Within GAM, Ag2CdSiSSe3 (Cm) is found to have a cell volume per atom of 27 A^3/atom.
Within HSE12, Au2CuPbTe4 (I-42m) is found to have a cell volume per atom of 31 A^3/atom.
Within PBEsol, Mo2Co5Ir (Amm2) is found to have a cell volume per atom of 12 A^3/atom.
NiRhF6 (P-31c) was studied in PBEsol, where its cell volume per atom equals 11 A^3/atom.